{"compound": "Ag5Au6Ge", "space_group": "C2/m", "system": "(010) face, 13.0 Å film", "method": "DFT (PBEsol)", "work function [eV]": 4.69}
{"compound": "Zr4GaSnN2", "space_group": "P-6m2", "system": "neutral Sn vacancy, 32-atom cell, from the pure elements", "method": "AM05", "remark": "doubtful: it includes the strain energy of another functional's geometry", "formation energy [eV]": 2.56}